Simulation summary

Formula & Symmetry & Case & Functional & Remark & Result \\
\hline
aqueous acid–base equilibrium C$_{3}$H$_{8}$NO$_{3}$⁺ ⇌ H⁺ + C$_{3}$H$_{7}$NO$_{3}$ & - & ligand, in any protonation state: L-serinate & LC-ωPBE-D3(BJ)/SMD//B3LYP-D4 with no outer waters and a literature proton hydration energy & the same calculation in ωB97M-V/SMD missed its lab check; the method's mean absolute error on like measurements is 3.8 log units & acidity constant pK_a at 25 °C 2.4 \\
diamond-cubic Ge & Fd-3m & vacancy of Ge next to a vacancy of Ge, at the measured lattice, charge -1, spin 1/2, about Cs symmetry, nucleus: Ge with 3 Ge at 2.47 to 2.49 Å, 4.39 Å from the atom with the most spin & DD-PBE0 on HSE06 geometries & this charge is never the stable one; may be spin-contaminated & Voronoi spin population of the atom -0.015 electrons \\
bare TiN(100) & - & inhibitor layer of N,N-dimethylaniline (bound by PhNMe2 → C8H10N* + ½ H2), 1.78 nm² cell & RPBE//r²SCAN+rVV10 & r2SCAN+rVV10 missed its lab check on layers' densities and losses; its electronic state is in doubt & number of molecules per unit area at saturation (until sites run out or further molecules gain over 0.5 eV less than the first) 2.2 molecules per nm² \\
Al(CH3CH(CH3)O)(N(CH3)2)2 adsorbed on Al-terminated γ-TiAl(110) & - & - & rev-vdW-DF2 & this method missed its lab check & adsorption energy (negative values indicate binding) -3.11 eV; ΔE$_{form}$, energy zero set by solid Al and CH$_{4}$, H$_{2}$O, NH$_{3}$ and H$_{2}$ gases 1.57 eV \\
reaction Ru(CH3C(O)CHC(CH2)O)(acac)(CO)2* → Ru(acac)(CO)2* + CH3C(O)CHC(CH2)O* on Ru(0001) precovered with 15.7 Si per nm² & - & 1.59 nm² cell, acac: acetylacetonate & rev-vdW-DF2 & this method missed its lab check on clean surfaces' barriers; the search may have missed a lower arrangement of the layer; the barrier may be far too high, as the top wasn't joined to the reactant; no saddle, as the path falls straight to the products; further bonds break past the saddle & energy at the proposed path's maximum minus that of the non-interacting adsorbed products 2.44 eV \\
scandium trialuminide & No. 221 & one C atom captured by the Sc monovacancy, C next to 4 Al and 1 Sc & r2SCAN & - & lowest of the three local vibrational mode energies of C (host atoms fixed) 46 meV; energy quantum of the second-highest of the three localised carbon vibrations with the host held fixed 81 meV; highest vibrational mode energy ħω of C (host atoms fixed) 81 meV \\
bare CoSi2(111), ending in a Si-Co-Si trilayer & - & etch step CCl4(g) → CCl3 (near the surface, with no covalent bond to it) + Cl (on 1 Co and 1 Si) (CCl4 breaking its C-Cl bond), 1.10 nm² cell & rev-vdW-DF2//r²SCAN+rVV10 & not checked against measurements; the path was followed in a higher electronic state & reaction barrier with respect to the adsorbed reactant 0.17 eV; energy of the transition state relative to the isolated reactants -0.20 eV; reverse activation energy 0.43 eV; overall activation barrier (maximum energy increase from any state to a subsequent one) 0.17 eV \\
SiO$_{2}$ (amorphous, dried, strained exposed Si, 1.4 free OH/nm²) & - & reaction [C6H6N]* + Ru(tmm)(CO)3 → [C6H6N]Ru(tmm)(CO)2* + CO (Ru(tmm)(CO)3 = tricarbonyl(trimethylenemethane)ruthenium) at a full inhibitor layer of aniline (bound by aniline → C6H6N* + H*; 1.4 per nm²), less one molecule per cell,, 1.45 nm² cell & r²SCAN+rVV10 & not checked against measurements; one patch of a glass that a learned potential made; the separated products may be too high; the slab has a lower form & E(separated products) − E(separated reactants) 1.49 eV \\
CaCu2Ge2 & I4/mmm & - & PBEsol & not checked against measurements & ρλ along the a axis at constant λ 14.5 ×10⁻¹⁶ Ω m²; resistivity–mean free path product for transport along c, constant-λ approximation 9.25 ×10⁻¹⁶ Ω m²; direction-averaged ρ₀λ product (constant mean free path approximation) 12.2 ×10⁻¹⁶ Ω m² \\
low-density a-InGaZnO$_{4}$ (ρ = 5.24 g/cm³) & - & Ga atom (neighbours O at 1.83, 1.84 and 1.87 Å; H at 1.65 Å; nearest metal Zn at 3.10 Å; 1.65 Å from the defect) at an O vacancy holding one H (charge +1; as H on metal; the missing O was bonded to 1 Ga and 2 Zn; nearest metals Ga at 1.9 Å, Zn at 2.1 Å, Zn at 2.2 Å, Zn at 3.0 Å and Ga at 3.0 Å) & LAK on r²SCAN geometries & such values missed their lab check; a learned potential made the glass; includes a lasting rearrangement of the glass & nuclear quadrupole coupling constant C_Q of ⁷¹Ga -14.4 MHz; η$_{Q}$ 0.45 \\
the gas-phase dissociative ionization e⁻ + PH2(NEt2) → PH2⁺ + NEt2 + 2 e⁻ & - & - & ωB97M-V//ωB97X-D3(BJ) & not checked against measurements & thermochemical reaction threshold ΔE(0 K) 12.45 eV \\
adsorbate-free Cu(111) & - & surface Cu atom (bonded to 9 Cu, and to P of the adsorbate; 0.1 Å below the adsorbate-free surface's top heavy atom; one of 2 alike) beside reacted PCl3 (split into P (on Cu) and 3 × Cl (on Cu)), coverage 1.14 per nm² & r²SCAN ΔSCF on r²SCAN+rVV10 geometries & its lab check passed, but had no case like this; other products may be lower & Cu 2p3/2 binding energy (referenced to the Fermi level, calibrated to one measured line) 932.99 eV; E$_{B}$(Cu 2p3/2) − E$_{B}$(substrate Cu 2p3/2) 0.19 eV; initial-state term of ΔE$_{B}$(Cu 2p3/2) relative to the substrate line 0.31 eV; final-state contribution to the Cu 2p3/2 core-level shift relative to the substrate peak -0.12 eV \\